DFT results

| Crystal | Theory | Thermodynamic trap depth for the first electron [eV] | Optical depth of the first trapped electron [eV] | Effective U [eV] | E_bind [eV] |
|---|---|---|---|---|---|
| vacant triply coordinated oxygen site next to one Ta and one La atom in HfO2 with Δμ(O) set to −1 eV | r2SCAN (Freysoldt) | 1.78 | 2.97 | 0.428 | 1.36 |